According to r2SCAN+U, orthorhombic O3SrZr (Imma, #74) has a net spin moment of 0.00 Bohr magnetons per atom.
At the r²SCAN level, cubic AgBa2 (Fm-3m, #225) shows a net spin moment of 0.00 Bohr magnetons per atom.
At the r²SCAN level, trigonal Mo2NZn (P-3m1, #164) shows a net spin moment of 0.00 Bohr magnetons per atom.
According to r²SCAN, triclinic LaMoO6SrTi (P-1, #2) has a net spin moment of 0.00 Bohr magnetons per atom.